r2SCAN+D3(BJ) gives a sheet of ordered InSe$_{0.5}$S$_{0.5}$ (#186) (4 layers) a calculated minimum direct energy gap of 1.307 eV.
HSE06 gives a (010) film of copper indium disulfide (CuInS$_{2}$) (about 8 Å thick (on the ordered crystal's own axes), with Se for the outermost S) a calculated minimum direct energy gap of 1.854 eV.
r2SCAN+D3(BJ) gives Hf2Se3Te (Pm) a calculated minimum direct energy gap of 0.425 eV.
HISS+SOC gives SrCa$_{8}$Bi$_{6}$ (#148) a calculated minimum direct energy gap of 0.875 eV and a hole conductivity effective mass (directional harmonic mean) of 0.178 m_e.